Calculated properties

With HSE06, we obtain for SrOs2O6 (P-31m) (remark: doubtful: it includes the strain energy of another functional's geometry) a formation energy of -1.33 eV/atom.